Calculated properties

Compound	Space group	Case	Functional	Remark	Result
Ga-adatom-stabilized clean GaN(0001)-(2×2) surface	-	neutral Zn atom on Ga's site, 1.05 nm² cell	rev-vdW-DF2//r2SCAN+rVV10	r2SCAN+rVV10 missed its lab check; the polar slab has an unscreened field	segregation energy from the fifth atomic layer to an adatom's place (negative if favourable) -0.58 eV; segregation energy from the fifth atomic layer to the top atomic layer (a site that bears an adatom) (negative if favourable) -0.59 eV; segregation energy from the fifth atomic layer to the top atomic layer (a threefold site) (negative if favourable) -0.70 eV; fifth-to-third atomic layer segregation energy ΔE<sub>seg</sub> (negative when energetically favored) -0.24 eV
water attack on cluster-modeled GeSn (GeH<sub>3</sub>-SnH<sub>3</sub>) with Ge-Sn bond rupture in aqueous solution	-	3 further explicit waters, in pure water, direct path with no adduct	PBE0-D3(BJ)/SMD//B3LYP-D4	this method missed its lab check	free energy of the pre-reaction complex with respect to the isolated reactants at 25 °C 17.1 kJ mol⁻¹; G(intermediate) − G(separated reactants) at 25 °C (bond broken, new group on the center) 124.8 kJ mol⁻¹; ΔG of TS2 vs. separated reactants (H transfer, 25 °C) 134.3 kJ mol⁻¹; product-complex free energy at 25 °C, referenced to the free reactants 56.9 kJ mol⁻¹
distorted, bare (100) slab of cubic TaN	-	C atom (bonded to 3 H and Al, and to Ta of the surface; one of 2 alike) of intact adsorbed AlMe3, coverage 0.65 per nm²	r2SCAN on r2SCAN+rVV10 geometries	the thin slab distorts; the surface is metastable, as it has a lower form	ground-state QTAIM charge of C -0.70 e; Bader atomic charge q(C) in the core-hole final state, hole charge counted -1.41 e; ΔN<sub>Bader</sub> of the adsorbate (core-hole state minus ground state, overestimates charge transfer) 0.38
molybdenite (moly disulfide)	P6<sub>3</sub>/mmc, #194	lanthanum-for-molybdenum substitution (La<sub>Mo</sub>)	r2SCAN+rVV10 with HSE06 band edges	the carriers may be the host's own; not converged with the cell's size; less sure for a partly filled d or f shell; this method missed its lab check	(0/−1) defect level above the top of the valence band 0.42 eV; (0/−1) defect level below the bottom of the conduction band 1.06 eV; (−1/−2) defect level above the top of the valence band 0.73 eV; (−1/−2) defect level below the bottom of the conduction band 0.75 eV
niobium trialuminide	I4/mmm, #139	Nb_Al-V_Al pair, D022 structure	PBEsol + transition-state theory with r2SCAN vibrations	the same calculation in r2SCAN missed its lab check on diffusion in compounds	log₁₀(D<sub>d</sub> / cm² s⁻¹) of the defect itself at 300 °C, perpendicular to the c axis -14.1
perovskite-structured BaSnO<sub>3</sub>	-	(001) film at +1% biaxial strain, space group Fmmm, pseudocubic axes a ≤ b	DFT (PBEsol)	the same calculation in r2SCAN+rVV10 missed its lab check; its symmetry isn't settled; the gap is narrow, which makes responses unsure; r2SCAN+rVV10 missed a lab check of how strain shifts anatase's soft mode	relative contribution of the soft mode to the lattice dielectric constant along a 0.36; relative weight of the soft mode in the phonon part of the permittivity (E ∥ b) 0.39; relative contribution of the soft mode to the lattice dielectric constant along c 0.40
pristine α-Al<sub>2</sub>O<sub>3</sub>(0001)	-	C atom (bonded to 3 H and C; one of 8 alike) of intact adsorbed Ti(OiPr)4, coverage 0.73 per nm²	r2SCAN on r2SCAN+rVV10 geometries	-	ground-state QTAIM charge of C -0.01 e; Bader atomic charge q(C) in the core-hole final state, hole charge counted -1.11 e; ΔN<sub>Bader</sub> of the adsorbate (core-hole state minus ground state, overestimates charge transfer) 0.13; max–min spread in initial-state C 1s chemical shifts among like atoms 0.60 eV
a-Al<sub>2</sub>O<sub>3</sub>/a-InGa<sub>3</sub>Zn<sub>2</sub>O<sub>8</sub> interface with a nearby oxygen vacancy	-	1.9 Å into the amorphous Al2O3 from interface 2, total charge +2, reaction: H in the O vacancy + H on a nearby anion → the vacancy + H2	HISS	one path at one site in one model; not checked against measurements	forward barrier height 1.19 eV; reverse barrier 0.61 eV; total-energy change from initial to final state 0.58 eV